compound  symmetry  system  theory  remark  ionisation energy [eV]
RbAgHgTe2  C2/m  (100) surface, 6.9 Å film  r²SCAN  -  4.09
Zn4SSe3(010) slab  Cm  3.9-Å-thick slab  PBEsol  -  5.86
In3GaSe3S  Pmc21  two-dimensional crystal, 2-layer stack  HSE06+D3  doubtful  6.32
Rb2LiRhH6(11-20) slab  P-3m1  8.9-Å-thick slab  PBEsol  -  4.38
BeO(0001) slab  P63/m  8.3-Å-thick slab  SCAN  -  7.78
PdSe6I2  P-1  two-dimensional crystal, 3-layer stack  EV93  -  5.25
Ca2PbBr6  -  S_Br defect (next to 1 Ca and 2 Pb) in a sheet, substituted fraction x = 1/18  HSEsol  -  7.23
Zr2N2O  C2/m  (010) surface, 8.5 Å film  LDA  -  4.99
In2B2PAs3  Cm  (010) surface, 9.3 Å film  SCAN+rVV10  -  4.54
Zn6S5Te(100) slab  C2  11.6-Å-thick slab  vdW-DF3-opt2  -  5.83
WTiO4(001) slab  P21  15.2-Å-thick slab  r2SCAN-L  -  6.00
Fr2HgF2Cl2(001) slab  I4/mmm  8.0-Å-thick slab  optPBE-vdW  -  5.64
CoTeMoO6  P21212  two-dimensional crystal, number of layers: 1  HISS  not the ground state  8.82
BaHOCl(010) slab  Pnma  4.8-Å-thick slab  vdW-DF-cx  -  5.92
Sc2Se3(010) slab  P21/m  9.5-Å-thick slab  mBEEF  -  6.10
PbSnS2(010) slab  C2/m  12.3-Å-thick slab  WC  doubtful: the cells may differ in a second way, such as a distortion that only some of them made, so their differences needn't come from the stated change  4.30
CsAlH2(100) slab  Cmcm  8.9-Å-thick slab  N12-SX  -  2.43
Cd3HgTe4(11-20) slab  P3m1  4.6-Å-thick slab  PBEsol  -  5.44
Y2S2Se(100) slab  Immm  12.0-Å-thick slab  HSE06  -  5.26
In4GaP4As(010) slab  Imm2  8.2-Å-thick slab  r²SCAN  -  5.32
Hf2ZrTiSe8  P2/m  two-dimensional crystal, 2-layer stack  rVV10  -  5.55
BeCN2  -  slab cut parallel to the (100) plane, ~9 Å thick, indexed on the ordered crystal's axes, outermost C replaced by Ge  PBEsol  -  4.87
SrScAgTe3(001) slab  P21/m  9.5-Å-thick slab  PBEsol  -  5.05
SnGeO4  Pmmm  (001) surface, 9.8 Å film  SCAN  -  7.02
vacancy-ordered double perovskite Rb2PdBr6(110) slab  Fm-3m  10.9-Å-thick slab  HSE06  -  7.15
Gd2ZrO5(001) slab  Cmcm  5.4-Å-thick slab  r2SCAN+SOC  -  4.06
KZnP  -  slab cut parallel to the (11-20) plane, ~10 Å thick, indexed on the ordered crystal's axes, outermost K replaced by Cs  SCAN+rVV10  -  3.27
AuCoF6  -  Rh substituting for Co in a sheet, 1 in 4  vdW-DF-cx  -  7.64
Ga5N2P2Sb(11-20) slab  R3m  7.3-Å-thick slab  r²SCAN  -  4.63
SrNi2ZnF8(100) slab  Cmmm  10.2-Å-thick slab  WC  -  6.66
Ag2TeO3(001) slab  P21/c  3.6-Å-thick slab  r²SCAN  -  4.67
GaAl4N5(100) slab  I-4  10.4-Å-thick slab  HSEsol  -  6.55